compound	system	method	remark	total electron impact ionisation cross-section at 12 eV [Å²]	total electron impact ionisation cross-section at 15 eV [Å²]	total electron impact ionisation cross-section at 20 eV [Å²]	total electron impact ionisation cross-section at 30 eV [Å²]	total electron impact ionisation cross-section at 50 eV [Å²]	total electron impact ionisation cross-section at 70 eV [Å²]
gaseous GeF4(SMe2)	name: (dimethyl sulfide)tetrafluorogermanium	binary-encounter-Bethe (BEB) theory on G0W0 levels//ωB97X-D3(BJ)	not checked against measurements	0.119	0.694	3.64	8.98	14.2	15.9
gaseous CrO2Et2	name: diethyldioxochromium	binary-encounter-Bethe (BEB) theory on G0W0 levels//ωB97X-D3(BJ)	not checked against measurements	0.346	1.94	5.94	11.9	17.1	18.5
gaseous LaCl3(C2H4)	name: trichloro(ethylene)lanthanum	binary-encounter-Bethe (BEB) theory on G0W0 levels//ωB97X-D3(BJ)	not checked against measurements	0.567	3.86	8.80	15.3	20.4	21.1
gaseous MnOCl	name: chlorooxomanganese	binary-encounter-Bethe (BEB) theory on G0W0 levels//ωB97X-D3(BJ)	not checked against measurements; spin-contaminated	0.105	1.16	3.06	5.56	7.74	8.33
gaseous NiHF	name: fluorohydridonickel	binary-encounter-Bethe (BEB) theory on G0W0 levels//ωB97X-D3(BJ)	not checked against measurements	0.0131	0.404	1.38	2.80	4.20	4.76